DFT results

Pd2B in C2/m / SevenNet-0 (machine-learned potential) (remark: doubtful: it relaxed to a cell whose proportions differ from the given one's by over 8%; without LO-TO splitting) / ω_max(Γ) 523 cm^-1
Mg2HgSTe2 in #44 / r²SCAN (remark: without LO-TO splitting) / ω_max(Γ) 318 cm^-1
In2Si2S3O3 in #1 / r²SCAN (remark: without LO-TO splitting) / ω_max(Γ) 876 cm^-1
Al7As5Sb2 in R3m / r²SCAN (remark: without LO-TO splitting) / ω_max(Γ) 385 cm^-1
Ba2Ir2RhAuB4 in C222 / r²SCAN (remark: without LO-TO splitting) / ω_max(Γ) 638 cm^-1
ZrNbRe2 in #123, +2.25% shear strain between [100] and [001] / r²SCAN (remark: without LO-TO splitting) / ω_max(Γ) 283 cm^-1
L12 CoPt3 / GGA-PBEsol (remark: without LO-TO splitting) / ω_max(Γ) 205 cm^-1
VCo2Zn in #123, +4.5% shear strain between [110] and [001] / PET-OMat-S (machine-learned potential) (remark: without LO-TO splitting) / ω_max(Γ) 273 cm^-1
Ca3MgN in #221 / HSE (remark: without LO-TO splitting) / ω_max(Γ) 270 cm^-1
Rh4Bi4Se3S in #146, -0.8% uniaxial strain along [11-20] / PET-OMAD-S (machine-learned potential) (remark: without LO-TO splitting) / ω_max(Γ) 286 cm^-1
hcp Ru in P63/mmc, -1.5% uniaxial strain along [0001] / GFN1-xTB (tight binding) (remark: without LO-TO splitting) / ω_max(Γ) 226 cm^-1
K2Na2MgZn3P4 in #42, +3% uniaxial strain along [100], other dimensions held / r²SCAN (remark: without LO-TO splitting) / ω_max(Γ) 340 cm^-1
WMoNiAl in #216, on the lattice of TaMoNiAl / PET-OMat-S (machine-learned potential) (remark: without LO-TO splitting) / ω_max(Γ) 281 cm^-1
ZnBiAsSe in #160 / r²SCAN (remark: without LO-TO splitting) / ω_max(Γ) 230 cm^-1
Ga4AlP4Sb in Imm2, -3% biaxial strain in the (001) plane / HSE (remark: without LO-TO splitting) / ω_max(Γ) 464 cm^-1
ZrTiSnS6 in #156, on the lattice of ZrTiSnSe6 / r²SCAN+D3(BJ) (remark: without LO-TO splitting) / ω_max(Γ) 345 cm^-1
Sr2CuZn in #160 / HSE (remark: without LO-TO splitting) / ω_max(Γ) 152 cm^-1
CoAlSb in #216 / optPBE-vdW (remark: without LO-TO splitting) / ω_max(Γ) 243 cm^-1
Hf4ZnSnC2 in #187 / SevenNet-l3i5 (machine-learned potential) (remark: without LO-TO splitting) / ω_max(Γ) 492 cm^-1
La2ScInO6 in #148, on the lattice of La2AlInO6 / CAM-B3LYP (remark: without LO-TO splitting) / ω_max(Γ) 798 cm^-1
L12 Pt3In / rev-vdW-DF2 (remark: without LO-TO splitting) / ω_max(Γ) 181 cm^-1
RbMg4Bi3 in #123 / PET-OMat-S (machine-learned potential) (remark: without LO-TO splitting) / ω_max(Γ) 237 cm^-1
Nb3Ir in #223, +1% biaxial strain in the (001) plane / GGA-PBEsol (remark: without LO-TO splitting) / ω_max(Γ) 294 cm^-1
β-TiCu3 / HSE (remark: without LO-TO splitting) / ω_max(Γ) 266 cm^-1